Calculated properties

monoclinic ZrO2 (P21/c), Cl on O's site, charge 0, spin 1/2, on the O site with 3 Zr at a mean 2.09 Å, about C1 symmetry, nucleus: Zr with 7 O at 2.06 to 2.30 Å, 5.58 Å from the atom with the most spin by r²SCAN on HSE06 geometries (remark: hardly checked against measurements for such a metal; much of the isotropic part may be the PAW potential's error; the isotropic part is numerically unsure by about 3 MHz; the orbital term is left out, and may be large; the isotropic part lacks core polarization; in a test radical the isotropic part was over 25% off the all-electron value) => isotropic ⁹¹Zr hyperfine coupling a -4.62 MHz
HfO₄Zr (#7), Sb-for-Hf substitution, polar orthorhombic phase, Hf and Zr in alternate (001) planes, charge -2, spin 1/2, about C1 symmetry, nucleus: Zr with 7 O at 2.13 to 2.35 Å, with the most spin by DD-PBE0 on HSE06 geometries (remark: hardly checked against measurements for such a metal; this charge is never the stable one; a lower, rearranged state exists; much of the isotropic part may be the PAW potential's error; the isotropic part is numerically unsure by about 3 MHz; the orbital term is left out, and may be large; the isotropic part lacks core polarization) => isotropic ⁹¹Zr hyperfine coupling a 49.6 MHz
β-N₄Si₃, Zr-for-Si substitution, charge -1, spin 1/2, about Cs symmetry, nucleus: Zr with 5 N at 2.02 to 2.70 Å, part of the defect and with the most spin by r²SCAN on HSE06 geometries (remark: hardly checked against measurements for such a metal; much of the isotropic part may be the PAW potential's error; the isotropic part is numerically unsure by about 3 MHz; the orbital term is left out, and may be large; the isotropic part lacks core polarization; in a test radical the isotropic part was over 25% off the all-electron value) => isotropic ⁹¹Zr hyperfine coupling a 11.0 MHz
zircon (O₄SiZr), Si monovacancy, charge -3, spin 1/2, about Cs symmetry, nucleus: Zr with 8 O at 1.98 to 2.41 Å, 2.15 Å from the atom with the most spin by hybrid DFT (HSE06) (remark: this charge is never the stable one; the isotropic part is numerically unsure by about 3 MHz; the isotropic part lacks core polarization) => isotropic ⁹¹Zr hyperfine coupling a -3.74 MHz
monoclinic HfO2 (P21/c), Zr on Hf's site, charge -1, spin 1/2, about C1 symmetry, nucleus: Zr with 7 O at 2.11 to 2.30 Å, part of the defect and with the most spin by PBEsol on HSE06 geometries (remark: hardly checked against measurements for such a metal; much of the isotropic part may be the PAW potential's error; the isotropic part is numerically unsure by about 3 MHz; the orbital term is left out, and may be large; the isotropic part lacks core polarization) => isotropic ⁹¹Zr hyperfine coupling a 48.1 MHz
alpha-quartz O₂Si (#154), Zr-for-Si substitution neighboring the O self-interstitial, charge +2, spin 1, about C1 symmetry, nucleus: Zr with 5 O at 1.89 to 2.36 Å, part of the defect, 3.45 Å from the atom with the most spin by PBEsol on HSE06 geometries (remark: the isotropic part is numerically unsure by about 3 MHz; the isotropic part lacks core polarization) => isotropic ⁹¹Zr hyperfine coupling a 0.95 MHz